Calculated properties

HI adsorbed on Ir(111) precovered with 1.9 (Cp) per nm², 1.61 nm² cell; rev-vdW-DF2 (remark: the layer rearranges into a lower form than its reference); d(I–H) in the adsorbate 1.67 Å